InF$_3$···PH$_3$ precursor complex on the gas-phase protolysis pathway to In(PH$_2$)F$_2$ + HF, singlet
functional: ωB97X-D3(BJ)
r(H–F) for the bond made in the reaction: 3.91 Å
MBO of the H–F bond that forms in the reaction: 0.00

the reactant complex of the gas-phase protolysis Ga(OH)2F + H2O → Ga(OH)3 + HF, singlet
functional: ωB97X-D3(BJ)
r(H–F) for the bond made in the reaction: 2.47 Å
MBO of the H–F bond that forms in the reaction: 0.00

gas-phase conversion of IrHF$_5$ to IrH$_2$F$_4$ via protonolysis by H$_2$ with release of HF
functional: ωB97X-D3(BJ)
r_H–F (new bond in product 2): 0.93 Å
MBO(H–F) for the new bond in the second product: 0.97

Ti(CH$_3$O)$_2$F$_2$···CH$_3$OH precursor complex on the gas-phase protolysis pathway to Ti(CH$_3$O)$_3$F + HF, singlet
functional: ωB97X-D3(BJ)
r(H–F) for the bond made in the reaction: 2.45 Å
MBO of the H–F bond that forms in the reaction: 0.00